DFT results

r²SCAN predicts that Zr3Ta4 (space group I4/mmm, #139) has a real permittivity ε′ at 633 nm of -8.2 and an ε″(633 nm) of 15.
r²SCAN+rVV10 gives Ca2Zr2BiSb (space group P4mm) a real permittivity ε′ at 633 nm of 3.6 and an ε″(633 nm) of 9.8.
r²SCAN predicts that Ni8P (space group I4/mmm, #139) has a real permittivity ε′ at 633 nm of -13 and an ε″(633 nm) of 22.
r²SCAN predicts that La3Ir2Ge4 (space group C2/m, #12) has a real permittivity ε′ at 633 nm of 3.8 and an ε″(633 nm) of 12.
r²SCAN predicts that TmPdZn (space group P-62m, #189) has a real permittivity ε′ at 633 nm of -8.8 and an ε″(633 nm) of 12.
r²SCAN gives Y3Ag2Ga (space group P-3m1, #164) a real permittivity ε′ at 633 nm of -0.23 and an ε″(633 nm) of 13.
r²SCAN+rVV10 predicts that Y4AsTe2Se (space group P2/m) has a real permittivity ε′ at 633 nm of -0.13 and an ε″(633 nm) of 5.0.
r²SCAN gives SrCaAu3 (space group Cmcm, #63) a real permittivity ε′ at 633 nm of -5.6 and an ε″(633 nm) of 11.
r²SCAN gives Ba2LuCmO6 (space group Fm-3m, #225) a real permittivity ε′ at 633 nm of 2.0 and an ε″(633 nm) of 1.5.
r²SCAN predicts that LaCu2As2O4Se2 (space group C2/m, #12) has a real permittivity ε′ at 633 nm of 12 and an ε″(633 nm) of 5.5.
r²SCAN predicts that YAg3Ti4O12 (space group Im-3, #204) has a real permittivity ε′ at 633 nm of 9.5 and an ε″(633 nm) of 4.7.
r²SCAN predicts that Ba2Ag3In4Ga (space group P-4m2, #115) has a real permittivity ε′ at 633 nm of -12 and an ε″(633 nm) of 13.